First-principles data

r2SCAN+rVV10 predicts that an O atom (in CHO2; bonded to C, and to Hf of the surface; one of 2 alike) of reacted HCOOH (split into CHO2 (on Hf) and H (on O)) on bare m-HfO2(001) surface (surface coverage 0.95 nm⁻²) (remark: the surface is metastable, as it has a lower form; other products may be lower) has an internuclear distance of the oxygen-carbon bond of 1.24 angstrom, an adsorbate–surface O–Hf bond length of 2.25 angstrom and a vertical offset Δz from the highest non-H atom of the pre-adsorption surface of 0.6 angstrom.

r2SCAN+rVV10 predicts that an O atom (bonded to C, and to Cu of the surface; accepting an H bond from O) of intact adsorbed 2,2,6,6-tetramethyl-3,5-heptanedione (enol) on bare Cu(111) surface (surface coverage 0.67 nm⁻²) has an internuclear distance of the oxygen-carbon bond of 1.27 angstrom, an adsorbate–surface O–Cu bond length of 2.34 angstrom, an accepted H-bond length (H···acceptor, O donor) of 1.55 angstrom and a vertical offset Δz from the highest non-H atom of the pre-adsorption surface of 2.5 angstrom.